Simulation summary

Os$_2$Al$_3$ in I4/mmm, No. 139, aluminum self-interstitial (Al$_{i}$), Al-Al dumbbell on Al's site, oriented about ⟨010⟩ | RPBE + dilute-defect thermodynamics with r2SCAN vibrations (remark: not checked against measurements; uses lower magnetic states in which it wasn't relaxed) | log10 of the equilibrium defect concentration per lattice site at 400 °C in the stoichiometric crystal: -34.3 | lg c$_d$ at thermal equilibrium, 400 °C, +0.2 at.% Al off stoichiometry, c$_d$ per lattice site: -31.2 | lg c$_d$ at thermal equilibrium, 400 °C, +0.2 at.% Os off stoichiometry, c$_d$ per lattice site: -37.4
amorphous SiO2 with 4.1 OH per nm², reaction Mo(CO)6 → Mo(CO)5* + CO at a full inhibitor layer of 1,3-dimethylimidazol-2-ylidene (bound by IMe + H* → C5H9N2*; 0.7 per nm²), 1.45 nm² cell, gas at 10 Pa | transition-state theory on HSE06-D3(BJ)//r2SCAN+rVV10 (remark: not checked against measurements; an unconfirmed saddle; one patch of a glass that a learned potential made; the slab has a lower form; with estimated vibrations) | log10 of the site-normalized net reaction rate in s⁻¹ at 150 °C, with competing channels neglected: -6.8 | log10 of the site-normalized net reaction rate in s⁻¹ at 250 °C, with competing channels neglected: -5.6 | log10 of the site-normalized net reaction rate in s⁻¹ at 350 °C, with competing channels neglected: -4.7
isolated slab with 6 metal-atom layers built from bulk ferroelectric Pca21 HfO$_2$ in the (001) orientation, polar axis c, with 2 × (F⁻ added on the positive face and O replaced by F on the negative face) per 26 Å² cell, faces named by its polarization as cut | r2SCAN+rVV10 (remark: not checked against measurements; the film left that phase as it relaxed, and what it became depends on the search) | relaxation of the metal-layer spacing d_1,2 compared with the bulk crystal (first layer on the positive side of the polarization): 2.1 % | relaxation of the metal-layer spacing d_2,3 compared with the bulk crystal (first layer on the positive side of the polarization): 2.9 % | relaxation of the metal-layer spacing d_3,4 compared with the bulk crystal (first layer on the positive side of the polarization): 2.8 % | relaxation of the metal-layer spacing d_4,5 compared with the bulk crystal (first layer on the positive side of the polarization): 2.9 % | relaxation of the metal-layer spacing d_5,6 compared with the bulk crystal (first layer on the positive side of the polarization): 2.1 %
NiAl in Pm$\bar{3}$m, No. 221, in shear on (123) along [-1-11], other stresses relaxed | DFT-r2SCAN | shear-induced dilatation at 36.8% shear strain: 1.6 % | shear-induced dilatation at 38.5% shear strain: 1.7 % | shear-induced dilatation at 42% shear strain: 1.9 % | shear-induced dilatation at 45.5% shear strain: 2.1 %
plasma-free ALD of Rh metal on Rh(111) by successive pulses of Rh(CH$_2$CHCH$_2$)$_3$, CH$_3$CH$_2$I and H$_2$, doses: 10 Pa for 2 s then 100 Pa for 10 s then 100 Pa for 10 s, with 5 s purges | a mean-field microkinetic model on rev-vdW-DF2 (worse than guessing on published processes) (remark: this model missed its lab check; the model has no sink for the precursor's carbon, so any that stays limits growth; by-products leave only because the model's crowding weakens their binding; self-limited growth) | net Rh atom uptake per ALD cycle at 100 °C: 0.59 atoms/nm² | net Rh atom uptake per ALD cycle at 200 °C: 1.2 atoms/nm² | net Rh atom uptake per ALD cycle at 300 °C: 1.3 atoms/nm² | net Rh atom uptake per ALD cycle at 400 °C: 1.3 atoms/nm²
zirconium-doped Pca2_1 HfO$_2$ (25% of cation sites) with the dopants filling neighbouring cation planes perpendicular to the polar c axis successively, stress-free, Hf24Zr8O64 cell | DFT-PBEsol (remark: not checked against measurements) | average high-frequency dielectric constant ε$_∞$: 5.23
gas-phase ion-pair formation e⁻ + Nb(NtBu)Br → Nb(NtBu)⁺ + Br⁻ + e⁻ | r2SCAN-D4//ωB97X-D3(BJ) (remark: not checked against measurements) | thermochemical reaction threshold ΔE(0 K): 7.27 eV
aqueous cleavage of the Si-Si bond of SiH(OSiH3)(SiH3)-SiH3 (a cluster model of silicon's native oxide) by F⁻, 3 further explicit waters, etchant at 1 mol/L, associative path | LC-ωPBE-D3(BJ)/SMD//B3LYP-D4 (remark: this method missed its lab check; B3LYP-D4 and ωB97M-V disagree, so the saddle may be misplaced) | Gibbs free energy barrier at 25 °C (largest rise from the reactants or any preceding minimum): 87.9 kJ mol⁻¹ | lg(k/s⁻¹) per bond from Eyring theory at 25 °C and c(etchant) = 1 mol/L: -2.6
acidic In–O hydrolysis (cluster: InF$_2$(H$_2$O)-OIn(OH)$_2$(H$_2$O), model for: In$_2$O$_3$, etchant: aq. H$_3$O⁺), 3 further explicit waters, etchant at 1 mol/L, hydrolysis | PBE0-D3(BJ)/SMD//B3LYP-D4 (remark: this method missed its lab check; the change with temperature is unreliable; the metal has fewer neighbors than in many solids, so may react far more easily than its film; the metal may hold too few waters; ωB97M-V's barriers on metals are below measured ones; forms with a further bridge, which can be much lower, were left out) | lg(k/s⁻¹) per bond from Eyring theory at 80 °C and c(etchant) = 1 mol/L: 6.2 | lg(k/s⁻¹) per bond from Eyring theory at 160 °C and c(etchant) = 1 mol/L: 7.3
α-Al$_2$O$_3$ in R$\bar{3}$c, No. 167, oxygen self-interstitial (O$_{i}$), charge -1, spin 1/2, about C2 symmetry, nucleus: Al with 6 O at 1.86 to 1.99 Å, 2.78 Å from the atom with the most spin, mean of 2 alike | PBEsol on HSE06 geometries (remark: this charge is never the stable one) | spin density integrated over the atom's Voronoi cell: -0.001 electrons
gas-phase dissociative electron attachment e⁻ + GeMe2(vinyl) → GeMe(vinyl)⁻ + CH3 | PBE0-D3(BJ)//ωB97X-D3(BJ) (remark: not checked against measurements) | thermochemical reaction threshold ΔE(0 K): 1.24 eV
clean TiN(100) surface, reaction RuCp2 → C10H9Ru* + H* (by C-H scission, with the H going to the surface's N; RuCp2 = bis(cyclopentadienyl)ruthenium) at a full inhibitor layer of acetylacetone (enol) (bound by Hacac → C5H7O2* + ½ H2; 3.4 per nm²), less one molecule per cell,, 1.78 nm² cell, gas at 10 Pa | transition-state theory on r2SCAN+rVV10 (remark: not checked against measurements; the product can fall back, so it assumes a further step that takes 1 s; with estimated vibrations) | log10 of the site-normalized net reaction rate in s⁻¹ at 150 °C, with competing channels neglected: -26.3 | log10 of the site-normalized net reaction rate in s⁻¹ at 250 °C, with competing channels neglected: -23.6 | log10 of the site-normalized net reaction rate in s⁻¹ at 350 °C, with competing channels neglected: -21.7
the gas-phase dissociative electron attachment e⁻ + Sn(SH)4 → Sn(SH)3 + SH⁻ | B2GP-PLYP-D3(BJ)//ωB97X-D3(BJ) (remark: not checked against measurements) | thermochemical reaction threshold ΔE(0 K): 0.66 eV
Ir (fcc) sigma-3 (111)[1$\bar{1}$0] symmetric tilt grain boundary containing Cl, one solute atom per 0.77 nm² | DFT-r2SCAN (remark: only its sign was checked against measurements) | Rice-Wang ΔW$_{sep}$ per solute, no solute migration to a better surface site after cleavage (< 0 embrittling): -4.69 eV | change in work of separation per area, solute retained at the site exposed by cleavage: -0.98 J m⁻²
dissociative electron ionisation of an isolated InHCl molecule giving neutral InH, Cl⁺ and 2 outgoing electrons | ωB97M-V//ωB97X-D3(BJ) (remark: not checked against measurements) | thermochemical reaction threshold ΔE(0 K): 15.70 eV
clean NiSi(010) surface (indexed in Pnma with b as the shortest axis), surface Si atom (bonded to 4 Ni and Si, and to O of the adsorbate; level with the adsorbate-free surface's top heavy atom) beside intact adsorbed MeOH, coverage 0.89 per nm² | PBEsol ΔSCF on r2SCAN+rVV10 geometries (remark: its lab check passed, but had no case like this; the thin slab distorts; the surface is metastable, as it has a lower form) | E$_B$(Si 2p3/2) (E$_F$ = 0, calibrated to one experimental line): 100.18 eV | E$_B$(Si 2p3/2) − E$_B$(substrate Si 2p3/2): 0.41 eV
Σ83 (119)[1-10] symmetric tilt grain boundary in fluorite NiSi2 | DFT-r2SCAN (remark: not checked against measurements) | work of separation relative to the crystal's relaxed free surfaces: 2.45 J m⁻² | W$_{sep}$ (perfect crystal, cleaved on the boundary planes): 3.35 J m⁻²
LaLuO$_3$ with the perovskite structure, (001) film at -1% biaxial strain, space group P21/m, pseudocubic axes a ≤ b, single domain at 0 K and fixed strain | r2SCAN+rVV10 with PBEsol's Born charges and ε∞ (remark: not checked against measurements) | average total (electronic + ionic) dielectric constant: 28.2 | static ε$_r$ perpendicular to the film surface: 29.0 | static dielectric constant ε$_0$ in the a direction: 24.9 | static dielectric tensor component ε$_{bb}$: 30.9 | static dielectric tensor component ε$_{cc}$: 28.9
a-In–Ga–Zn–O with cation ratio In:Ga:Zn = 1:3:2, O atom (bonded to 1 In, 1 Ga and 1 Zn; 3.00 Å from the defect) at an O vacancy holding one H (charge +1; as H on metal; the missing O was bonded to 2 In and 1 Ga; nearest metals Ga at 1.8 Å, In at 2.1 Å, In at 2.2 Å, Ga at 3.1 Å and Ga at 3.2 Å) | DFT-r2SCAN (remark: not checked against measurements; a learned potential made the glass; without the cell's charged background, about 0.2 eV higher per unit of positive charge; with the core hole its sign may differ) | initial-state O 1s core-level shift (CLS) from the mean O binding energy in the defect-free film: -0.13 eV | defect-induced initial-state shift in the O 1s binding energy of the same atom: 0.24 eV
clean W(110) surface, tetrakis(dimethylamido)hafnium adsorbed on a full inhibitor layer of benzaldehyde (bound by benzaldehyde → C7H5O* + ½ H2; 2.0 per nm²), 1.48 nm² cell | r2SCAN+rVV10 (remark: not checked against measurements) | E$_{ads}$ of the molecule (negative = bound): -0.96 eV
Cu(111) (clean) vs. a-SiO$_2$ (4.1 OH nm⁻²), initial uptake of methoxo(methyl)bis(methylcyclopentadienyl)hafnium after the inhibitor 3-hexyne (100 Pa; a full layer wherever it stays), precursor at 10 Pa | transition-state theory on r2SCAN+rVV10 (no better than guessing on published processes) (remark: this method missed its lab check on sticking probabilities; first steps on ideal surfaces, not a film's selectivity; one patch of a glass that a learned potential made; the reference surface relaxed to a lower form; the slab has a lower form; this approach missed its lab check on selectivity; uptake on Cu(111) is rough) | log10 of the relative uptake rate on Cu(111) versus SiO$_2$ at 250 °C: -27.5 | log10 of the relative uptake rate on Cu(111) versus SiO$_2$ at 350 °C: -23.5
CH$_2$N* dissociation to HCN* + H* at the (0001) surface of ruthenium | rev-vdW-DF2 (remark: this method missed its lab check) | activation energy from the adsorbed reactant: 0.99 eV
otherwise H-covered Si(111), reaction SiHCl3(g) → SiHCl2* + Cl* (dissociative adsorption) at two neighbouring top atoms (bare Si and bare Si), 1.15 nm² cell | transition-state theory on r2SCAN+rVV10 (remark: this method missed its lab check on barriers) | log10 of the reaction rate per free site in s⁻¹ from the gas at 1 Torr and 400 °C: 0.8 | log10 of the reaction rate per free site in s⁻¹ from the gas at 1 Torr and 600 °C: 1.0 | log10 of the reaction rate per free site in s⁻¹ from the gas at 1 Torr and 800 °C: 1.2 | log10 of the reaction rate per free site in s⁻¹ from the gas at 1 Torr and 1000 °C: 1.3 | log10 of the surface reaction rate constant in s⁻¹, starting from the adsorbed state, at 400 °C: 9.6 | log10 of the surface reaction rate constant in s⁻¹, starting from the adsorbed state, at 600 °C: 10.1
wurtzite GaN, defect pair of a nitrogen vacancy and a magnesium-for-gallium substitution (VN–MgGa), charge +1, spin 1/2, about Cs symmetry, nucleus: Ga with 4 N at 1.93 to 2.00 Å, 6.25 Å from the atom with the most spin | PBEsol on HSE06 geometries (remark: this charge is never the stable one) | ⁶⁹Ga quadrupole coupling constant: 14.6 MHz | spin density integrated over the atom's Voronoi cell: 0.004 electrons